Simulation summary

At the PET-OMat-S (machine-learned potential) level, MnFe2Si (Fm-3m) (+1% uniaxial strain along [111]) shows a strain energy E_s of 1.285 meV per atom and a σ (uniaxial, tension positive) of 3.865 GPa.
According to PET-OMat-S (machine-learned potential), Ru2Si (#62) (-1% biaxial strain in the (100) plane) has a strain energy E_s of 3.659 meV per atom and a mean in-plane normal stress in the tension-positive convention of -4.268 GPa.
According to PET-OMat-S (machine-learned potential), Hf6NiSb2 (#189) (+0.5% biaxial strain in the (0001) plane) has a strain energy E_s of 0.594 meV per atom and a mean in-plane normal stress in the tension-positive convention of 0.891 GPa.
At the PBEsol level, In6Se7 (P21/m) (-0.8% uniaxial strain along [010]) shows a strain energy E_s of 0.321 meV per atom and a σ (uniaxial, tension positive) of -0.492 GPa.
According to PBEsol, zincblende HfC (+1.2% uniaxial strain along [111]) has a strain energy E_s of 1.045 meV per atom and a σ (uniaxial, tension positive) of 1.873 GPa.
At the MACE-MPA-0 (machine-learned potential) level, In3As2Sb (#44) (-1% uniaxial strain along [100]) shows a strain energy E_s of 0.509 meV per atom and a σ (uniaxial, tension positive) of -0.518 GPa.
According to PBEsol, Co2P (#62) (-2.25% uniaxial strain along [001], other dimensions held) has a strain energy E_s of 7.881 meV per atom and a σ (uniaxial, tension positive) of -11.16 GPa.
According to r2SCAN, Sn3Ge2SiN8 (#6) (+2% biaxial strain in the (001) plane) has a strain energy E_s of 8.158 meV per atom and a mean in-plane normal stress in the tension-positive convention of 4.790 GPa.
At the SevenNet-0 (machine-learned potential) level, NiAgSi4 (#123) (-1% biaxial strain in the (001) plane) shows a strain energy E_s of 0.719 meV per atom and a mean in-plane normal stress in the tension-positive convention of -0.734 GPa.
According to PET-OMAD-S (machine-learned potential), RuCuAl4 (P4/mmm) (+4.5% shear strain between [100] and [001]) has a strain energy E_s of 5.379 meV per atom and a shearing stress of 2.350 GPa.
According to Stillinger-Weber (force field), CdZnS2 (#156) (-1.5% biaxial strain in the (0001) plane) has a strain energy E_s of 4.844 meV per atom and a mean in-plane normal stress in the tension-positive convention of -2.321 GPa.
According to rev-vdW-DF2, H2TeO4 (#19) (-2.25% biaxial strain in the (001) plane, other dimensions held) has a strain energy E_s of 3.345 meV per atom and a mean in-plane normal stress in the tension-positive convention of -1.581 GPa.
According to PET-MAD-S 1.6 (machine-learned potential), SrAgBi (P63/mmc) (+1.12% shear strain between [11-20] and [0001]) has a strain energy E_s of 0.274 meV per atom and a shearing stress of 0.244 GPa.
According to PBE+D3(BJ), MgCdSn2O6 (R3) (+3.6% shear strain between [11-20] and [0001]) has a strain energy E_s of 2.387 meV per atom and a shearing stress of 1.673 GPa.
At the PET-OMat-S (machine-learned potential) level, Ti2SiN (#166) (+1.5% biaxial strain in the (11-20) plane) shows a strain energy E_s of 4.302 meV per atom and a mean in-plane normal stress in the tension-positive convention of 3.648 GPa.
At the optB88-vdW level, HfSiO4 (Cmmm) (-3% biaxial strain in the (001) plane) shows a strain energy E_s of 28.30 meV per atom and a mean in-plane normal stress in the tension-positive convention of -15.29 GPa.
At the PET-OMAD-S+D3(BJ) (machine-learned potential) level, MgZn3O4 (#156) (+0.8% uniaxial strain along [1-100]) shows a strain energy E_s of 0.238 meV per atom and a σ (uniaxial, tension positive) of 0.855 GPa.
According to r2SCAN, a two-dimensional crystal of WMoS4 (+2% biaxial strain in its plane) has a strain energy E_s of 12.26 meV per atom and an avg. in-plane σ_2D (tension > 0) of 3.397 N/m.
At the MACE-MPA-0 (machine-learned potential) level, Ag2PdSn (#6) (+0.8% uniaxial strain along [100]) shows a strain energy E_s of 0.185 meV per atom and a σ (uniaxial, tension positive) of 0.406 GPa.
At the SevenNet-l3i5 (machine-learned potential) level, MoSn2 (#180) (+0.8% biaxial strain in the (0001) plane) (remark: doubtful: it relaxed to a cell whose proportions differ from the given one's by over 8%) shows a strain energy E_s of 0.418 meV per atom and a mean in-plane normal stress in the tension-positive convention of 0.396 GPa.
At the MACE-MPA-0 (machine-learned potential) level, monoclinic HfO2 (#14) (+1.2% biaxial strain in the (001) plane) shows a strain energy E_s of 4.063 meV per atom and a mean in-plane normal stress in the tension-positive convention of 4.559 GPa.
According to rigid-ion Morse (force field), SnGe2SiO8 (#47) (-1.5% biaxial strain in the (001) plane) has a strain energy E_s of 9.734 meV per atom and a mean in-plane normal stress in the tension-positive convention of -10.97 GPa.
According to PET-OMat-S+D3(BJ) (machine-learned potential), Sb2Se2Te (#166) (+2% biaxial strain in the (0001) plane) has a strain energy E_s of 4.226 meV per atom and a mean in-plane normal stress in the tension-positive convention of 1.115 GPa.
At the PET-OMat-S (machine-learned potential) level, cubic LaAlO3 (#221) (+1.6% uniaxial strain along [111]) shows a strain energy E_s of 3.046 meV per atom and a σ (uniaxial, tension positive) of 5.469 GPa.